DFT results

tetragonal SnInPt (110) (No. 127) / RPBE / adsorption energy of C by RPBE: 3.75 eV / adsorption energy of CH3 by RPBE: 0.86 eV / adsorption energy of C less that of CH3 by RPBE: 2.90 eV
rhombohedral Ni25Pr4 (0001) (No. 166) / RPBE / adsorption energy of C by RPBE: 1.99 eV / adsorption energy of O by RPBE: 0.25 eV / adsorption energy of C less that of O by RPBE: 1.74 eV